DFT results

Crystal; Case; Method; Remark; Result
adsorbed OH on the Al/Rh-terminated (110) surface of RhAl; 1.01 nm² cell; rev-vdW-DF2; "not checked against measurements; the surface itself rearranges; may be far too high, as forms that rebuild the surface were set aside"; average formation energy per adsorbate with respect to H₂O and H₂ gases, 15.8 adsorbates/nm² -0.61 eV
OH(ads) layer on MoSi₂(110) (tetragonal phase, Mo/Si-term.); 1.25 nm² cell; rev-vdW-DF2; not checked against measurements; "average formation energy per adsorbate with respect to H₂O and H₂ gases, 0.8 adsorbates/nm² -0.86 eV; average formation energy per adsorbate with respect to H₂O and H₂ gases, 2.4 adsorbates/nm² -0.76 eV; average formation energy per adsorbate with respect to H₂O and H₂ gases, 5.6 adsorbates/nm² -0.78 eV"